{"formula": "cubic Y3BiO6", "sg": "Ia-3", "xc": "r2SCAN", "total magnetic moment per atom [μB/atom]": 0.00}
{"formula": "Ca2Mg2WSb2O12", "sg": "C2/m", "xc": "r2SCAN", "total magnetic moment per atom [μB/atom]": 0.00}
{"formula": "monoclinic HgIn2Te2Cl4", "sg": "P2/m", "xc": "optB86b-vdW", "total magnetic moment per atom [μB/atom]": 0.00}
{"formula": "AlSiCN", "sg": "P3m1", "xc": "r²SCAN+D4", "total magnetic moment per atom [μB/atom]": 0.00}
{"formula": "rhombohedral Cr2Se3", "sg": "R-3c", "xc": "r²SCAN+rVV10", "total magnetic moment per atom [μB/atom]": 1.20}
{"formula": "tetragonal TlAlSe2", "sg": "I4/mcm", "xc": "HSE06", "total magnetic moment per atom [μB/atom]": 0.00}
{"formula": "rhombohedral CaBiBr2", "sg": "R-3m", "xc": "r²SCAN+rVV10", "total magnetic moment per atom [μB/atom]": 0.00}
{"formula": "trigonal PbHfCl6", "sg": "P-31c", "xc": "r²SCAN+rVV10", "total magnetic moment per atom [μB/atom]": 0.00}